Simulation summary

At the r2SCAN level, a (110) slab of tetragonal IrRh2Pt [P4/mmm, No. 123] (film thickness 7.6 Å) shows a mean distance to the closest neighbouring atom of 2.629 Å, a vertical distance between the film's topmost and bottommost nuclei of 5.692 Å and a separation of the closest pair of atoms of 2.595 Å. At the HSE06 level, a (100) slab of tetragonal NiZrGeAs [P4/nmm, No. 129] (film thickness 7.4 Å) shows a calculated energy gap of 0.00 eV. According to PBEsol, a neutral La vacancy in LaCu4AsP2 [P4/nmm] (32-atom cell, from the pure elements) has a formation enthalpy of 3.83 eV. At the r²SCAN+D3(BJ)+SOC level, tetragonal SrLa4 [I4/mmm, No. 139] (remark: doubtful: it includes the strain energy of another functional's geometry) shows a formation energy of 0.06 eV/atom. According to rVV10, rhombohedral ordered Sn0.5Ge1.5C3 [R3m, No. 160] has a formation energy of 1.00 eV/atom. According to r2SCAN, Sn substituting for Mg (8-fold site) in Mg5Zn3 [P63/mcm] (1 in 20) has an electronic DOS in a window of about ±0.4 eV centered on the Fermi energy of 0.333 states/eV per atom. At the HSE06 level, the (11-20) surface of V3AgS6 [R-3] (10.9 Å film) (remark: doubtful) shows a calculated energy gap of 0.22 eV. At the HSE06 level, Al incorporated on the Ni sublattice (site 1 of 2) in α-nickel molybdate (1 out of 4) (remark: doubtful: it includes the strain energy of another functional's geometry) shows a substitution energy of -2.31 eV.